[DFT (r2SCAN)] ZnB12C2 (Imma, orthorhombic): net magnetic moment μ = 0.00 μB/atom
[rev-vdW-DF2] Ta7PdSe (P4/nmm, tetragonal): net magnetic moment μ = 0.00 μB/atom
[DFT (LDA)] MgSc8SiS10 (P-1): net magnetic moment μ = 0.00 μB/atom
[DFT (r2SCAN)] RbHf6N7 (P3m1, trigonal): net magnetic moment μ = 0.00 μB/atom
[DFT (r2SCAN)] NiGeSe (Pca21, orthorhombic): net magnetic moment μ = 0.00 μB/atom
[DFT (r2SCAN)] LiSr5Ag5Mn(AsO4)6 (P1) (remark: the magnetic order is undecided): net magnetic moment μ = 0.12 μB/atom
[DFT (r2SCAN)] Mn8Pt7Be (I4/mmm, tetragonal): net magnetic moment μ = 0.00 μB/atom
[DFT (r2SCAN)] PbHf3N2 (P63/mmc, hexagonal): net magnetic moment μ = 0.00 μB/atom
[r²SCAN+rVV10] K13Ag2P5 (P63/mmc): net magnetic moment μ = 0.00 μB/atom
[DFT (r2SCAN)] LuGa3 (P63/mmc): net magnetic moment μ = 0.00 μB/atom
[r²SCAN+rVV10] Rb2CaZrO4 (Pbcm): net magnetic moment μ = 0.00 μB/atom
[DFT (r2SCAN)] SmTiO2N (P21, monoclinic) (remark: 4f moments left out): net magnetic moment μ = 0.00 μB/atom
[DFT (r2SCAN)] W2Pt4Cu (I4/mmm, tetragonal): net magnetic moment μ = 0.00 μB/atom
[r²SCAN+U] CsCuMo3O10 (Pna21, orthorhombic): net magnetic moment μ = 0.00 μB/atom
[DFT (r2SCAN)] Hf2ZrGeO8 (I-42m): net magnetic moment μ = 0.00 μB/atom
[DFT (r2SCAN)] PrCuO2 (P63/mmc) (remark: 4f moments left out): net magnetic moment μ = 0.00 μB/atom
[r²SCAN+rVV10] TiTaTe4 (P2/m): net magnetic moment μ = 0.00 μB/atom
[DFT (r2SCAN)] Mg2Ta5C6 (R-3m, rhombohedral): net magnetic moment μ = 0.00 μB/atom
[r²SCAN+U] CuMg28MnO32 (P4/mmm) (remark: the magnetic order is undecided): net magnetic moment μ = 0.03 μB/atom
[DFT (r2SCAN)] Ba4Sc3TcO12 (P4/mmm, tetragonal): net magnetic moment μ = 0.00 μB/atom
[DFT (r2SCAN)] TaMo2N4 (P63/mmc, hexagonal): net magnetic moment μ = 0.00 μB/atom
[DFT (r2SCAN)] BaBe12B (Fm-3c, cubic): net magnetic moment μ = 0.00 μB/atom
[DFT (r2SCAN)] Sc2HfTi2C4 (C2/m) (remark: the magnetic order is undecided): net magnetic moment μ = 0.08 μB/atom
[DFT (r2SCAN)] MgBeSc2O5 (Pbam): net magnetic moment μ = 0.00 μB/atom
[DFT (r2SCAN)] ZrTa8S (P4/nmm, tetragonal): net magnetic moment μ = 0.00 μB/atom
[DFT (r2SCAN)] Ni3Ga2Si4 (Immm): net magnetic moment μ = 0.00 μB/atom
[DFT (r2SCAN)] RuNbO4 (I41md, tetragonal) (remark: the magnetic order is undecided): net magnetic moment μ = 0.17 μB/atom
[r²SCAN+rVV10] Ba32Ga12O (P1, triclinic): net magnetic moment μ = 0.05 μB/atom
[DFT (r2SCAN)] NiPt2 (P63/mmc, hexagonal): net magnetic moment μ = 0.00 μB/atom
[DFT (r2SCAN)] CaLa2Y2W2O12 (C2/m): net magnetic moment μ = 0.00 μB/atom
[r²SCAN+rVV10] Ti13Se12S14 (P-3m1, trigonal): net magnetic moment μ = 0.00 μB/atom
[DFT (r2SCAN)] dicesium disulfide (Immm, orthorhombic): net magnetic moment μ = 0.00 μB/atom